Simulation summary

Q: What does r²SCAN give for Pa₈TiS₁₇ [C2/m, #12]?
A: The number of electrons in occupied 6d states per Pa atom is 2.4, the number of electrons in occupied 5f states per Pa atom is 1.8, the protactinium 5f band centre (filled states only, Fermi level at zero) is -1.53 eV, the number of electrons in occupied 3d states per Ti atom is 2.7, the titanium 3d band centre (filled states only, Fermi level at zero) is -3.02 eV and the number of electrons in occupied 3p states per S atom is 4.4.

Task: estimate the r²SCAN+rVV10 shifted to the HSE06 gap result for Ca₃BiBr₃ [Pm3̄m, #221].
Answer: direct optical absorption coefficient α at λ = 589 nm 0.00 per μm and maximum theoretical PV efficiency for a 0.5-micrometer-thick absorber (direct absorption only) 14.2 %

Q: What does r²SCAN+rVV10 give for TlGdSe₄ [P4/nbm, #125]?
A: The mean atoms-in-molecules (AIM) charge on Tl is 0.59 e, the mean atoms-in-molecules (AIM) charge on Gd is 1.81 e and the mean atoms-in-molecules (AIM) charge on Se is -0.60 e.

Q: What does r²SCAN+rVV10 give for K₃PbPu₃S₈ [R3̄m, #166]?
A: The net magnetization is 0.13 T and the spin polarization at the Fermi level is 17 %.